Formula & Symmetry & Case & Method & Lowest optical phonon at the zone centre (negative if imaginary) [cm⁻¹] \\
\hline
LiHgBr$_{3}$ & C2/m, No. 12 & +1% biaxial strain parallel to (001), zero out-of-plane strain & HSE06+D3(BJ) & 15.87 \\
CuSb$_{2}$ & Pnnm, No. 58 & - & GGA-PBEsol & 58.70 \\
wolframite InTaO$_{4}$ & - & +1% biaxial strain parallel to (001), zero out-of-plane strain & r²SCAN & 104.9 \\
CsAgPo & P4/nmm, No. 129 & +3% biaxial strain parallel to (001), zero out-of-plane strain & PET-MAD-S 1.6 (machine-learned potential) & 14.69 \\